First-principles data

At the r2SCAN+rVV10 level, the reaction Si-CH3 + HCl → Si-Cl + CH4 of one molecule with one Si-CH3 bond in carbon-doped oxide (SiCOH) with two CH3 for every three Si (amorphous Si27C18O45H54 model) (in the product state for a single 1.84 Å bond selected for its low transition-state energy, attacked Si coordinated by 3 O and 1 C, leaving C by 3 H and 1 Si at 109°, 112° and 112° to that bond) (remark: the glass is a bond-switching model) shows a Si–Cl_mol distance at the attacked Si of 2.04 Å.
At the r2SCAN+rVV10 level, the reaction Si-H + HCl → Si-Cl + H2 of one molecule with one Si-H bond in hydrogenated amorphous silicon carbonitride (a-SiCN:H, 39 at.% H, Si36N22C28H54 cell) (at one 1.49 Å bond picked for a low transition state, with the attacked Si bonded to 1 H, 1 N and 2 C, and the leaving H to 1 Si, in the product) (remark: the glass is a bond-switching model) shows a Si–Cl_mol distance at the attacked Si of 2.10 Å.